Calculated properties

We ran r2SCAN on Ti5Re3OsPd (P4mm) and found that its atomic volume is 15.0 Å³/atom.
We ran an optimally tuned hybrid with spin-orbit coupling on defect chalcopyrite Al2HgS4 and found that its theoretical bandgap energy is 3.86 eV.
When monoclinic Ni4ScThLa2 (#6) is calculated with r2SCAN, the ρ_calc is 7.96 g/cc, the E_compound − E_competing phases is 16 meV/atom, the cohesive energy per atom is 4.90 eV atom⁻¹ and the DOS at EF is 0.97 per eV per atom.
We ran r2SCAN on orthorhombic AlRuFe2Sc2(001) surface (#63) and found that its vacuum work function is 3.34 eV.